1. GaInAsSb (R3m, No. 160), titanium replacing indium (Ti_In), sublattice concentration 1/7: PBE lattice constant a 4.372 Å, lattice constant c 21.45 Å, mean distance from the doped site to its 4 nearest neighbours 2.594 Å, change in volume per atom -1.002 %